Computed values

Compound	Space group	Case	Method	Remark	Result
TlGaSTe	#156	+3% biaxial strain in the (0001) plane, other dimensions held	LDA	-	calculated electronic band gap 0.00 eV
CaAl₂Te₄	#97	-	PBEsol	-	reciprocal of the direction-averaged inverse hole effective mass 0.273 mₑ; Voigt–Reuss–Hill shear modulus 16.47 GPa; isotropic Young's modulus in the Voigt–Reuss–Hill (VRH) scheme 41.96 GPa; C11 39.11 GPa; C12 26.57 GPa
In₂NbVO₈	#3	-	WC	-	m_e* 2.13 mₑ
BiH3	Ama2	-	LDA	doubtful: it relaxed to a cell whose proportions differ from the given one's by over 8%	calculated smallest direct gap 2.135 eV